Simulation summary

Calculations on the band of the rock of CH2 bonded to C and Si (the higher in wavenumber of 2 such; one mode per cell) at the reacting site after the step O-H* + Si(nPr)(OMe)3 → O-Si(nPr)(OMe)2* + MeOH on amorphous SiO2 with 4.1 OH per nm² (1.5 nm² cell) with r2SCAN+rVV10 (remark: one small patch, and a learned potential made the glass; the product may have lower forms) yield a contribution of the assigned motion to the band of 17 %.

Calculations on the band of the bend of NH bonded to two Si (mixed with the torsion of NH2 bonded to Si; the lower in wavenumber of 2 such; one mode per cell) at the reacting site before the step N-H* + N-HfCl3* → (N)2HfCl2* + HCl (earlier: HfCl4 binds at N-H and loses Cl as HCl) on β-Si3N4(0001) with 6.0 NH2 and 6.0 NH per nm² (1.5 nm² cell) with r2SCAN+rVV10 yield a contribution of the assigned motion to the band of 54 %.